Calculated properties

* CuAu-ordered GaAlAs2, substitutional W on the Ga site, alloy with ordered site occupancies: DD-RSH-CAM distance from the W atom to its nearest neighbour, As (charge +1) 2.46 Å, displacement of the W atom from the lattice site (charge +1) 0.02 Å, distance from the W atom to its nearest neighbour, As (charge 0) 2.44 Å, displacement of the W atom from the lattice site (charge 0) 0.03 Å, distance from the W atom to its nearest neighbour, As (charge -1) 2.43 Å, displacement of the W atom from the lattice site (charge -1) 0.02 Å
* zinc-blende gallium arsenide, substitutional W on the Ga site: HSE06 distance from the W atom to its nearest neighbour, As (charge +1) 2.45 Å, displacement of the W atom from the lattice site (charge +1) 0.08 Å, distance from the W atom to its nearest neighbour, As (charge 0) 2.43 Å, displacement of the W atom from the lattice site (charge 0) 0.02 Å, distance from the W atom to its nearest neighbour, As (charge -1) 2.41 Å, displacement of the W atom from the lattice site (charge -1) 0.04 Å